First-principles data

Q: What does MACE-MPA-0 (machine-learned potential) give for BaZnOS (Cmcm)?
A: The formation energy from the elements is -1.8 eV/atom.

Q: What does GGA-PBEsol give for AlB2-type ScB2?
A: The formation energy from the elements is -0.9 eV/atom.
Experiment gives ScB2 (P6/mmm) a formation enthalpy of -63.3 kcal/mol (298 K).